{"compound": "Al8SbAs7", "space_group": "F-43m", "system": "Fe on Al's site, an ordered alloy, on the 16e site with 3 As + 1 Sb neighbours at a mean 2.49 Å", "method": "HSE", "Fe–As nearest-neighbour bond length for charge 0 [Å]": 2.45, "off-center displacement of Fe (charge state 0) [Å]": 0.11, "Fe–As nearest-neighbour bond length for charge -1 [Å]": 2.46, "off-center displacement of Fe (charge state -1) [Å]": 0.11}